First-principles data

Crystal  Theory  Mass per unit volume [g/cm³]  Energy relative to the most stable decomposition products [meV per atom]  Atomisation energy per atom [eV/atom]  N(EF) [per eV per atom]
L21 InAg2Sc  r²SCAN  8.15  -34  3.38  0.38